At the MACE-MPA-0 (machine-learned potential) level, Fe₂Sc₃InS₈ (No. 166) shows a formation energy per atom of -1.14 eV atom⁻¹.